Calculations on Mn3SiBi2 [P-6m2] with r2SCAN+rVV10 yield a calculated density of 7.90 g/cm^3, an energy relative to competing phases of 213 meV atom⁻¹, a cohesive energy E_c of 3.38 eV/atom and a total DOS at the Fermi energy of 0.62 per eV per atom.